Simulation summary

r²SCAN predicts that Sr₂CmOsO₆ (space group P2₁/c) has a b-axis hole effective mass of 2.4 m_e, a m_h at 11° to the (001) plane normal of 2.5 m_e and a hole effective mass at 11 degrees from the crystallographic a direction of 3.0 m_e.
r²SCAN predicts that phase III sodium sulphate has a hole eff. mass (a direction) of 3.3 m_e, a hole effective mass along [001] of 3.5 m_e and a b-axis hole effective mass of 5.2 m_e.
r2SCAN+U gives FeThF₆ (space group I4/mmm) a hole effective mass in the ab plane of 17 m_e.
r²SCAN gives Hf2ON2 (space group P1) a hole effective mass at 14° from [011] of 1.3 m_e, a hole effective mass at 14° from [110] of 3.2 m_e and a hole effective mass at 5° from [101] of 7.4 m_e.
r²SCAN predicts that La₃Y₁₃O₂₄ (space group C2) has a b-axis hole effective mass of 3.5 m_e, a hole effective mass at 13 degrees from the crystallographic a direction of 3.7 m_e and a m_h at 13° to the (001) plane normal of 8.3 m_e.
r2SCAN+U+rVV10 gives Fe(NH₃)₃F₃ (space group P2₁/c) a b-axis hole effective mass of 3.5 m_e and a hole eff. mass (a direction) of 3.6 m_e.
r2SCAN+rVV10 gives rubidium hydrosulfide (space group P2₁/m) a b-axis hole effective mass of 1.5 m_e, a hole effective mass at 2 degrees from the direction perpendicular to the bc plane of 2.0 m_e and a m_h* (2° from c) of 2.9 m_e.
r2SCAN+rVV10 predicts that GdAgTe2 (space group P-421m) has a hole effective mass in the ab plane of 0.52 m_e and a hole effective mass along [001] of 0.36 m_e.
r²SCAN predicts that La₂H₂TeSe (space group P-3m1) has a hole effective mass in the ab plane of 1.3 m_e and a hole effective mass along [001] of 14 m_e.
r²SCAN gives LuBiO3 (space group C2/c) a hole effective mass at 14 degrees from the direction perpendicular to the bc plane of 3.0 m_e, a m_h* (14° from c) of 6.5 m_e and a b-axis hole effective mass of 9.7 m_e.
r2SCAN+U gives ZnNiP₂O₇ (space group P2₁/c) a b-axis hole effective mass of 3.6 m_e and a hole effective mass along [001] of 6.3 m_e.
r²SCAN predicts that Y₃O₂F₅ (space group Pnma) has a hole eff. mass (a direction) of 0.94 m_e and a hole effective mass along [001] of 25 m_e.
r2SCAN+rVV10 gives Rb2NaBAs2 (space group C2/m) a b-axis hole effective mass of 0.86 m_e, a hole effective mass at 6° from [101] of 2.9 m_e and a hole effective mass at 6° from [10−1] of 11 m_e.
r²SCAN gives PrBi2O4Br (space group P4/mmm) a hole effective mass in the ab plane of 1.1 m_e and a hole effective mass along [001] of 1.3 m_e.
r2SCAN+rVV10 gives K₂CdGeSe₄ (space group I-4) a hole effective mass in the ab plane of 1.3 m_e and a hole effective mass along [001] of 0.50 m_e.
r2SCAN+rVV10 predicts that C₁₀H₇ClN₄ (space group P-1) has a hole effective mass at 25° from [111] of 7.6 m_e, a hole effective mass at 29° from [1−1−1] of 12 m_e and a hole effective mass at 5° from [11−1] of 19 m_e.